{"formula": "SiH4 adsorbed on Si0.5Ge0.5(100)-(2×1), with one Cl on each dimer atom", "case": "coverage 0.82 per nm², intact", "xc": "RPA@PBEsol//r²SCAN+rVV10", "remark": "not checked against measurements; one random arrangement of the alloy", "adsorption energy E_ads (negative = exothermic) [eV]": -0.11}